Calculated properties

With ωB97X-D3(BJ), we obtain for gaseous Hf(OH)2I2 a dipole moment of 3.77 D.

With PBEsol on r2SCAN geometries, we obtain for ruthenium at an interstitial site in N6 Ta5 (No. 193) (remark: not checked against measurements) a solution energy (against bulk Ru) of 4.11 eV.